HfO2: polar orthorhombic HfO2 with 2 H added, in charge state +2, structure d21ad4
functional: PBEsol
energy from the start: -0.38 eV

Si: silicon with 2 Sn added and 3 Si removed, structure df6f35
functional: r²SCAN
energy from the start: -0.53 eV